| compound | space group | system | method | remark | result |
|---|---|---|---|---|---|
| YRh2Zn2 | P4/mbm | - | r2SCAN | - | cell volume per atom 16.0 Å³ per atom |
| CsClF | No. 139 | (110) surface, slab thickness = 12.0 Å | SOGGA | - | conduction band minimum below the vacuum level 2.64 eV |
| SnZnSSe | - | Ga substituting for Zn in a sheet, 1 in 9 | r2SCAN | doubtful | work function 3.93 eV |
| Ag2Cu3 | No. 84 | copper-site manganese (MnCu) (next to 6 Ag and 6 Cu), 1/18 substitution | PBEsol | - | energy of substitution 0.58 eV |
| Ta2CSeS | No. 10 | - | r²SCAN+D3(BJ) | - | electronic density of states near the Fermi level (within about 0.4 eV) 0.230 states/eV per atom; Ta2CS2–Ta2CSe2 mixing energy (R-3m endmembers as reference) -0.063 meV per atom |
| ordered CdS0.25Se0.75 | No. 12 | - | r2SCAN | - | lattice parameter a 13.20 angstrom; unit cell dimension b 3.980 angstrom; unit cell dimension c 6.898 angstrom; volumetric mass density 6.689 g cm⁻³; average nearest-neighbor distance 2.777 angstrom; interaxial angle β in the conventional cell 100.1 ° |
| ScPdCuSn | F-43m | (110) surface, 6.8 Å film | HSE06 | - | calculated electronic band gap 0.00 eV |
| δ′-SrSiO3 | No. 14 | oxygen-site selenium (SeO) (site 3 of 6), 1/24 substitution | MS1 | doubtful: it includes the strain energy of another functional's geometry | energy of substitution 5.02 eV |